DFT results

He bound to the Al vacancy in Al$_2$Au [Fm-3m] (7 Al and 6 Au around the helium atom) was studied in r2SCAN+rVV10 on rescaled r2SCAN geometries (remark: not checked against measurements; a site further from the vacancy may bind it more), where its interstitial He–vacancy binding energy without zero-point correction (positive = attractive) equals 0.03 eV and its trapping energy of interstitial helium at the vacancy (positive if trapping is favourable, including r2SCAN zero-point energy) equals 0.04 eV.

Within r2SCAN+rVV10 on rescaled r2SCAN geometries, He bound to the Ti vacancy in AlCTi$_2$ [P6$_3$/mmc] (He coordinated by 3 Ti, one Al displaced from its lattice site onto the Ti sublattice) (remark: not checked against measurements; the lone vacancy reconstructs, with one Al atom moved from its own site to a site of Ti) is found to have an interstitial He–vacancy binding energy without zero-point correction (positive = attractive) of 1.88 eV and a trapping energy of interstitial helium at the vacancy (positive if trapping is favourable, including r2SCAN zero-point energy) of 1.89 eV.